Computed values

According to ωB97X-D3(BJ), gaseous ClCO⁺ (singlet, cation of: chloroformyl radical) has a zero-point vibrational energy of 0.261 eV.
According to r2SCAN + SOC + Boltzmann transport with a constant relaxation time, SnRhHf in P-62c, no. 190 (r2SCAN-optimized geometry) (remark: the same calculation in r2SCAN missed its lab check on Hall coefficients for a constant mean free path; so anisotropic that a polycrystal's value can lie far from the mean) has an ordinary low-field Hall coefficient RH for B ∥ a at 295 K (negative for electrons) of -6.86 ×10⁻¹⁰ m³/C, a low-field ordinary Hall coefficient RH at 295 K for B ∥ c of -11.8 ×10⁻¹⁰ m³/C and an ordinary Hall effect (OHE) coefficient averaged over orientations at 295 K (weak field, negative for electrons) of -8.49 ×10⁻¹⁰ m³/C.